Computed values

Q: What does r²SCAN+rVV10 give for Ca5Te4S (Immm)?
A: The maximum phonon frequency is 272 cm-1, the highest Γ-point LO phonon wavenumber is 272 cm-1, the average phonon frequency ⟨ω⟩ is 137 cm-1, the Θ_D from the first moment of the phonon DOS is 263 K, the widest phononic band gap is 0 cm-1 and the zero-point energy is 25.5 meV/atom.

Q: What does r²SCAN+rVV10 give for YAg3Te3 (R-3)?
A: The maximum phonon frequency is 175 cm-1, the highest Γ-point LO phonon wavenumber is 173 cm-1, the average phonon frequency ⟨ω⟩ is 93 cm-1, the Θ_D from the first moment of the phonon DOS is 178 K, the widest phononic band gap is 0 cm-1 and the zero-point energy is 17.2 meV/atom.

Task: estimate the r²SCAN+U result for Sr2LaFe3O9 (P-3m1) (remark: has imaginary modes; may be too low, without LO-TO splitting).
Answer: maximum phonon frequency 730 cm-1

Q: What does r²SCAN+rVV10 give for Bi2Sn4Se7 (C2/m) (remark: may be too low, without LO-TO splitting)?
A: The maximum phonon frequency is 169 cm-1.

Q: What does DFT (r2SCAN) give for YSbF8 (P2_1/m)?
A: The maximum phonon frequency is 722 cm-1, the highest Γ-point LO phonon wavenumber is 722 cm-1, the average phonon frequency ⟨ω⟩ is 299 cm-1, the Θ_D from the first moment of the phonon DOS is 574 K, the widest phononic band gap is 89 cm-1 and the zero-point energy is 55.6 meV/atom.

Task: estimate the DFT (r2SCAN) result for NaSm2IrO6 (P21/c).
Answer: maximum phonon frequency 687 cm-1, average phonon frequency ⟨ω⟩ 322 cm-1, Θ_D from the first moment of the phonon DOS 617 K, widest phononic band gap 19 cm-1, zero-point energy 59.8 meV/atom and constant-volume specific heat (Cv, 298 K) 0.325 kJ/(kg K)

Q: What does r²SCAN+U give for pyroxene NaGe2VO6?
A: The maximum phonon frequency is 924 cm-1, the highest Γ-point LO phonon wavenumber is 923 cm-1, the average phonon frequency ⟨ω⟩ is 392 cm-1, the Θ_D from the first moment of the phonon DOS is 753 K, the widest phononic band gap is 169 cm-1 and the zero-point energy is 73.0 meV/atom.

Task: estimate the DFT (r2SCAN) result for Ca3La2Ir3O14 (C2/m) (remark: has imaginary modes; may be too low, without LO-TO splitting).
Answer: maximum phonon frequency 746 cm-1

Q: What does r²SCAN+U give for TiVF6 (R-3)?
A: The maximum phonon frequency is 632 cm-1, the highest Γ-point LO phonon wavenumber is 632 cm-1, the average phonon frequency ⟨ω⟩ is 299 cm-1, the Θ_D from the first moment of the phonon DOS is 574 K, the widest phononic band gap is 80 cm-1 and the zero-point energy is 55.6 meV/atom.

Task: estimate the r²SCAN+rVV10 result for C2H8ONI (P-1).
Answer: maximum phonon frequency 3507 cm-1, highest Γ-point LO phonon wavenumber 3507 cm-1, average phonon frequency ⟨ω⟩ 1276 cm-1, Θ_D from the first moment of the phonon DOS 2447 K, widest phononic band gap 1368 cm-1 and zero-point energy 237.3 meV/atom

Task: estimate the DFT (r2SCAN) result for LuBi2O4Cl (P4/mmm).
Answer: maximum phonon frequency 604 cm-1, highest Γ-point LO phonon wavenumber 560 cm-1, average phonon frequency ⟨ω⟩ 260 cm-1, Θ_D from the first moment of the phonon DOS 499 K, widest phononic band gap 0 cm-1 and zero-point energy 48.4 meV/atom

Q: What does DFT (r2SCAN) give for Y10RhAl3 (P63/mmc)?
A: The maximum phonon frequency is 245 cm-1, the average phonon frequency ⟨ω⟩ is 131 cm-1, the Θ_D from the first moment of the phonon DOS is 251 K, the widest phononic band gap is 13 cm-1, the zero-point energy is 24.3 meV/atom and the constant-volume specific heat (Cv, 298 K) is 0.313 kJ/(kg K).